Formula  Space group  System  Functional  Remark  Result  experiment
SrPbCrReO6  F-43m  -  DFT (r2SCAN)  doubtful: it includes the strain energy of another functional's geometry  energy of mixing ΔE_mix (reference states: Sr2CrReO6 and Pb2CrReO6, both in space group Fm-3m) -1.287 meV per atom  -
Sr3Sc4O9  R3  -  SG4  -  theoretical largest energy gap near the Fermi level 3.526 eV; theoretical E_gap (HOMO-LUMO) 3.526 eV  -
V2W5  -  (001) film, about 14 Å thick ({310} on the underlying cubic axes), with Mo for the outermost W  DFT-PBEsol  -  WF 3.80 eV  -
Pb3TeO4I2  No. 38  (010) facet, t_film = 8.6 Å  hybrid DFT (HSE06)  -  theoretical bandgap energy 1.98 eV  -
Mg3N2  R-3c  (11-20) surface, 8.1 Å film  sX-LDA  -  E_vac − E_VBM 3.36 eV  -
Ba2CuN2  No. 139  barium-site potassium, 1 of 10 replaced  r2SCAN+SOC  -  average DOS within approximately ±0.4 eV of the Fermi level 0.612 states/eV per atom  -
MgH2OCl2  Pnma  (100) surface, 4.4 Å film  TASK  -  theoretical bandgap energy 7.25 eV  -
Ni2In3  No. 164  indium-site zirconium (11-fold site), 1 of 27 replaced  DFT (r2SCAN)  -  mean dopant–neighbour distance over the 11 closest atoms 2.881 angstrom; ΔV/V (per-atom volumes) 0.335 %  -
Hf2Sn2PtSe10  No. 8  -  rVV10  -  average volume per atom 25.8 Å³/atom  -
elemental tantalum  No. 229  (001) facet, t_film = 8.2 Å  PET-OMAD-S (machine-learned potential)  -  γ_surf 2.75 J/m²  Ta (Im-3m): mean surface energy 2.5 J/m² (solid at melting point)
MgZr4N5  No. 87  neutral zirconium monovacancy, supercell size: 30 atoms  DFT (r2SCAN)  -  average DOS within approximately ±0.4 eV of the Fermi level 0.179 states/eV per atom  -
ZrFeZn4  No. 216  neutral zirconium monovacancy, supercell size: 24 atoms  DFT (r2SCAN)  doubtful: the moment doesn't fit the electron count, so bands are partly filled on this k-mesh  total magnetic moment per cell 6.297 Bohr magnetons; max. atomic spin moment ms 2.723 Bohr magnetons  -
PtS2  R-3m  sheet, 2 layers  SCAN  -  directionally averaged hole effective mass (harmonic mean) 0.930 m_e  -
TiV3  No. 63  (001) facet, t_film = 8.4 Å  HSEsol  doubtful: it includes the strain energy of another functional's geometry  γ_surf 2.38 J/m²  -
Y5Sc3As4P4  No. 12  -  PET-OMAD-S (machine-learned potential)  -  average volume per atom 21.4 Å³/atom  -
Ba3Pt7Cu2  No. 166  neutral platinum on the copper site, 36-atom supercell, elemental reference states  PET-OMat-S (machine-learned potential)  -  formation energy E_f -0.14 eV  -